The band of the wag of H bonded to Ru and Si (mixed with the symmetric Ru-Si stretch of SiH bonded to three Ru; the lower in wavenumber of 2 such; one mode per cell) at the reacting site before the step Cl* + SiH3* → SiH3Cl (earlier: SiH3Cl dissociates at its bond to Cl) on clean Ru(0001) (1.0 nm² supercell) was studied in rev-vdW-DF2 (remark: such values missed their lab check in r2SCAN+rVV10), where its harm. freq. equals 356 cm⁻¹. Within r2SCAN+rVV10, Ru(EtCp)2 adsorbed on GaN(0001), with NH2 on three in four of the top Ga atoms and NH3 on the rest (undissociated, 0.95 molecules/nm²) (remark: not checked against measurements; the slab has an unscreened polarization field) is found to have an E_ads (negative for stable adsorption) of -0.78 eV. Within r2SCAN+rVV10 on rev-vdW-DF2 geometries, an ordered monolayer of the phosphonic acid C6H7O3P (R-PO(OH)2 → RPO3H* + ½ H2, R = phenyl) on bare WC(0001), ending in W (4.55 molecules per nm², 2 per cell) (remark: this kind of calculation missed its lab check; such changes were mostly too negative) is found to have a coating-induced work function change of -3.11 eV. A neutral Bi atom on Si's site in H-terminated Si(001)-(2×1) under +1.5% in-plane strain (surface cell area 2.44 nm²) was studied in RPBE//r2SCAN+rVV10 (remark: r2SCAN+rVV10 missed its lab check), where its segregation energy from the ninth to the sixth atomic layer, negative if favourable equals 0.00 eV and its segregation energy from layer 9 to the outermost layer with the H at that surface site desorbed as ½ H2, negative if favored equals -1.83 eV. Within HSE06 ΔSCF on r2SCAN+rVV10 geometries, an O atom (bonded to C and In; accepting 2 H bonds from O) of intact adsorbed InMe2(OiPr) on α-cristobalite SiO2(101) with 4.9 single silanols per nm² (coverage 0.61 per nm²) (remark: not checked against measurements; at best metastable, as a reacted form is lower) is found to have a core-level O 1s binding-energy shift (relative to O bonded to C and In in gaseous InMe2(OiPr)) of 0.83 eV. Within r2SCAN+rVV10, zinc blende GaN with Be on 25% of the cation sites and Sn on 25% of the cation sites (stress-free, one quasi-random Ga24Be12Sn12N48 cell) is found to have a cell volume per cation of 22.43 Å³. ZnSe (F-43m) with I on 3.12% of the Se sites (6.9×10²⁰ cm⁻³) (periodic array of neutral dopants, at the undoped r2SCAN lattice, no spin-orbit coupling) was studied in HSE06 on r2SCAN geometries (remark: this method missed its lab check; the sampled k-points may miss some valleys), where its upward shift of the absorption onset energy (pristine host, same electron density, uniform neutralising background) equals 1.273 eV, its optical effective mass for the same electron doping modelled by a uniform neutralising background instead of dopants equals 0.364 m₀ and its Drude plasma frequency of the pristine host with the same electron concentration and a uniform compensating background equals 1.61 eV. Within DD-PBE0 on HSE06 geometries, the zirconium–oxygen complex (Zr_Hf–O_i) in monoclinic HfO2 in P21/c (q = -1, S = 1/2, approximately C1 symmetry) (remark: this charge is never the stable one) is found to have a sum of Hf atomic spin populations of -0.03 electrons, a sum of O atomic spin populations of 1.04 electrons and a sum of Zr atomic spin populations of 0.00 electrons. Within HSE06 on r2SCAN geometries, an O atom (bonded to 3 In; 3.62 Å from the defect) at an O vacancy (charge 0; the missing O was bonded to 4 In; nearest metals In at 1.9 Å, In at 2.3 Å, In at 2.5 Å, In at 2.7 Å and Zn at 3.1 Å) in amorphous In-Zn mixed oxide with a molar In-to-Zn ratio of 5:1 (remark: such values missed their lab check; a learned potential made the glass; it may ionize in a larger cell) is found to have a NQCC C_Q for ¹⁷O of 5.20 MHz. gaseous HfCl2(NH3)⁻ (doublet, in loosely held pieces, anion of: amminedichlorohafnium) was studied in ωB97X-D3(BJ), where its charge on the Hf atom from Hirshfeld population analysis (HPA) equals -0.20 e, its min. signed Hirshfeld charge on one Cl atom equals -0.37 e, its maximum Cl partial atomic charge (Hirshfeld) equals -0.35 e, its Hirshfeld spin density on Hf equals 0.98 and its Hirshfeld spin population on each Cl atom equals 0.01. The tellurium–vacancy complex (Te_As–V_As) in CuAu-I ordered In0.5Ga0.5As in P-4m2 (alternating In and Ga (001) planes (real alloy largely random), charge state +2) was studied in r2SCAN, where its net Bader charge of one gallium atom located 3.7 Å from the centre of the defect equals 0.60 e, its average partial charge from Bader analysis of 2 arsenic atoms 4.6 Å away from the defect center equals -0.69 e, its net Bader charge of one gallium atom located 4.7 Å from the centre of the defect equals 0.67 e, its net Bader charge of one gallium atom located 4.9 Å from the centre of the defect equals 0.61 e, its net Bader charge of one arsenic atom located 5.3 Å from the centre of the defect equals -0.66 e and its average partial charge from Bader analysis of 2 arsenic atoms 5.4 Å away from the defect center equals -0.69 e. Within HISS, nitrogen substituting for oxygen near the interface of amorphous SiO2 on amorphous InGaZnO4 (z = 2.5 Å into a-InGaZnO4 (z = 0 at interface 1), bonding neighbors: 1 Ga, 1 In, 1 Zn) (remark: one site in one model; a metastable level in HSE06; a nearby site is lower; a lower state of another sort isn't counted; includes a wider rearrangement of the stack; not converged with the cell's size; an unsure charge correction; its depth differs with its charge; the same calculation in HSE06 missed its lab check) is found to have a trap energy E_T − E_V for the +5/+4 transition, with respect to the a-InGaZnO4 valence band of 2.33 eV. Within LAK with a full core hole on r2SCAN geometries, an O atom (neighbours Ga at 1.94 Å (which has 4 O), Zn at 2.06 Å (4 O), In at 2.20 Å (5 O), In at 2.40 Å (5 O); 2.63 Å from the defect) at an O vacancy (charge +2; the missing O was bonded to 3 In; nearest metals In at 2.2 Å, In at 2.5 Å, In at 3.1 Å, Ga at 3.5 Å and In at 3.5 Å) in amorphous In-Ga-Zn oxide (In:Ga:Zn = 3:1:1) (1 eV broadening, energy scale calibrated to ZnO's measured peak) (remark: not checked against measurements; a learned potential made the glass) is found to have an oxygen K-edge photoabsorption cross section at peak 1 of 3 of 0.97 Mb, an O K-edge XAS intensity at the top of peak 2 of 3 (as a cross section) of 0.63 Mb and a σ_peak (O K-edge XAS, peak 3 of 3) of 0.47 Mb. A vacancy on the zinc sublattice (V_Zn) in zinc-blende SeZn (ground-state structure at each charge state q) was studied in HSE06 (remark: not checked against measurements), where its lowest principal elastic dipole moment at charge 0 (positive sign: defect expands the lattice) equals -3.4 eV, its second-largest principal component of the elastic dipole tensor for charge state 0 (positive if the defect expands the lattice) equals 1.4 eV and its largest principal value of the elastic dipole tensor in charge state 0 (positive for lattice expansion) equals 3.7 eV. An O atom (bonded to 1 In and 2 Zn; 3.70 Å from the defect) at interstitial H (charge +1; as a hydroxyl; nearest metals Zn at 2.3 Å, Zn at 2.4 Å, Zn at 2.5 Å, Zn at 2.5 Å and Zn at 2.8 Å) in amorphous In-Zn mixed oxide with a molar In-to-Zn ratio of 1:5 was studied in LAK on r2SCAN geometries (remark: such values missed their lab check; a learned potential made the glass), where its NQCC C_Q for ¹⁷O equals 3.12 MHz. Within DD-r2SCAN, a vacancy of Al in zinc-blende AlAs in F-43m (net spin 1 μB at charge -2 and 0 μB at charge -3) (remark: such values missed their lab check) is found to have a FWHM at 0 K of the luminescence from electron capture by a centre of charge -2 of 0.20 eV and an emission linewidth at 0 K for hole capture by the -3 charge state of 0.15 eV. The removal of one surface atom as TiBr4(g) on HBr-adsorbed anatase TiO2(001) (7.0 HBr/nm², initially bare) (surface unit cell of 1.28 nm²) was studied in r2SCAN+rVV10 (remark: not checked against measurements; a rebuilt layer, which a real surface needn't reach; an upper bound; the starting surface has a lower form), where its energy cost of removal at the easiest site found, with any ligands abstracted from the surface equals 2.31 eV. An O atom (bonded to 2 In and 1 Zn at 1.97 to 2.16 Å) in amorphous 1:1:2 indium-gallium-zinc oxide (defect-free quenched configuration #8) was studied in LAK on r2SCAN geometries (remark: such values missed their lab check; a learned potential made the glass), where its NQCC C_Q for ¹⁷O equals 3.50 MHz. Within r2SCAN+rVV10, a parallel bilayer of WSi2N4 sliding from AbBcBbA BcCaCcB to AbBcBbA CaAbAaC stacking (under a vertical pressure of 4 GPa, sites lettered from the bottom, anions in capitals) (remark: not checked against measurements) is found to have an in-plane lattice constant held at the single-layer value of 2.895 Å, a change in the vacuum-to-vacuum electric potential difference, top minus bottom of -485.6 mV, a switchable vertical polarization in 2D (half the absolute difference in areal dipole density between the two states) of 2.150 pC/m, an energy barrier to lateral sliding of the layers of 26.23 meV per unit cell, an areal sliding energy barrier of 3.614 meV/Å² and a critical shear stress for interlayer sliding of 1078 MPa. Pt(CH2CHCH2)2* dissociation to Pt(CH2CHCH2)(CH2CCH2)* + H* at the (111) surface of platinum was studied in harmonic transition-state theory on RPBE//rev-vdW-DF2, where its decadic logarithm of the forward rate coefficient in s⁻¹ at 200 °C equals 6.5, its decadic logarithm of the forward rate coefficient in s⁻¹ at 300 °C equals 7.8, its decadic logarithm of the forward rate coefficient in s⁻¹ at 400 °C equals 8.7, its log10 of the reverse reaction rate per site in s⁻¹ at unit coverages and 300 °C equals 7.0 and its base-10 logarithm of the reactive sticking coefficient at 300 °C equals -0.9. Re on Mg's site in MgO in Fm-3m (net spin 2 μB at charge +1 and 1 μB at charge 0) was studied in HSE06 (remark: the carrier changes its orbital on the way; such barriers missed their lab check, and real ones can be far lower), where its ΔE_b for e⁻ capture (Marcus), initial charge state +1 equals 0.11 eV and its activation barrier for capture of a hole at charge 0, Marcus model equals 2.40 eV. Within dielectric-dependent r2SCAN hybrid on r2SCAN geometries, Sn on Ga's site at the As core of the 30° Shockley partial in AsGa in F-43m (Burgers vector 1/6⟨112⟩, line along ⟨110⟩, glide plane (111), core structure: glide set, with its core atoms paired along the line, one defect per 16.0 Å of line) (remark: the same calculation in r2SCAN missed its lab check in Si; the core shifts or is rebuilt, so it depends on the defects' spacing; includes the potential of a charged line, which depends on the cell) is found to have a binding energy to the dislocation (positive = attractive) for a mid-gap Fermi level, charge state -1 at the core and +1 in the bulk of 0.14 eV. Within HSE06 on r2SCAN geometries, a Ga atom (bonded to 5 O; 2.91 Å from the defect) at interstitial H (charge -1; as a hydroxyl; nearest metals Zn at 2.7 Å, Ga at 2.7 Å, Ga at 2.9 Å, In at 2.9 Å and Ga at 3.2 Å) in amorphous 1:3:2 indium-gallium-zinc oxide (remark: such values missed their lab check; a learned potential made the glass; metals trap two of the electrons, and in HSE06 such forms are almost never as stable as charge +1) is found to have a nuclear quadrupole coupling constant C_Q of ⁷¹Ga of 9.4 MHz. An O atom (bonded to 1 Si at 1.64 Å and 2 Hf at 2.30 to 2.31 Å; 3.3 Å from the defect's centre; 0.9 Å into the amorphous HfO2 from the interface) at interstitial H (charge +1; 0.9 Å into the amorphous SiO2 from the interface) in a stack of amorphous SiO2 with an amorphous HfO2 overlayer was studied in r2SCAN ΔSCF on HSE06 geometries (remark: atoms' shifts narrowly missed their lab check; one small model of the interface), where its core-level shift (CLS) of O 1s from its mean binding energy inside the pristine (defect-free) amorphous HfO2 equals 1.01 eV.